First-principles data

At the r2SCAN meta-GGA level, C1 N5 Zr6 (space group R32) shows a density of 6.952 g/cm³, a mean distance to the nearest neighbour of 2.323 Å, a lattice constant a of 5.469 Å, a lattice constant c of 17.41 Å and a mean distance from the Zr site to its 6 nearest neighbours of 2.330 Å.
At the HSE06 hybrid DFT level, O8 Si1 Sn6 (space group F-43m) (pressure: 2.5 GPa) shows a calculated band gap of 1.9 eV.
At the HSE06+BSE level, C2N2 (space group Pbca) shows a binding energy of the lowest direct exciton of 3.929 eV and an energy of the lowest bright exciton of 3.723 eV.
At the DFT (PBEsol) level, N3 Nb1 Ti2 (space group Immm) shows a bulk modulus of 312 GPa.
At the r2SCAN meta-GGA level, Ag1 Ga2 Li1 Se3 Te1 (space group P1) shows a mean electron effective mass of 0.17 m_e.
At the PET-OMat-S (machine-learned potential) level, I4 Na2 Pb1 (space group Cmmm) ((001) plane strained biaxially by -1.2%) shows a volume of 40 Å³/atom.
According to r2SCAN meta-GGA, MgGeO3 (space group C2/m) has a mean electron effective mass of 0.37 m_e.
According to r2SCAN meta-GGA, InS (indium monosulfide) (space group Pnnm) has a longest distance from S to its first shell of neighbours of 2.558 Å.
According to mBEEF, LuZr3 (space group P-6m2) has a volume of 24 Å³/atom.
At the PET-OMAD-S (machine-learned potential) level, Hg1 S2 Sn1 (space group P3m1) (+1.5% axial strain along [11-20] at fixed cross-section) (remark: doubtful: it relaxed to a cell whose proportions differ from the given one's by over 8%; without LO-TO splitting) shows a highest zone-center phonon frequency of 336 cm-1.
At the TASK level, Cl2 Se1 Zn2 (space group P-3m1) shows a calculated band gap of 1.8 eV.
At the PET-MAD-S 1.6 (machine-learned potential) level, C1 Sc1 Te1 Y1 (space group P6_3mc) shows a bulk modulus of 89 GPa.
According to DFT (PBEsol), B11 TiAu has a transverse speed of sound in a polycrystal of 2.406 km/s and an elastic Debye temperature of 315.2 K.
According to r2SCAN meta-GGA, Ge1 Pt2 Si5 Sr2 (space group Amm2) has a mean distance from Si to its 4 nearest neighbours of 2.513 Å.
According to DD-r2SCANH, Br1 Ga2 I1 Te2 (space group Cm) (at the lattice parameters of Al2Te2BrI) has a calculated band gap of 2.4 eV.
At the TPSSh level, Br6 P1 Rb1 (space group C2/m) ((001) plane strained biaxially by +1.5%) shows a calculated band gap of 1.4 eV.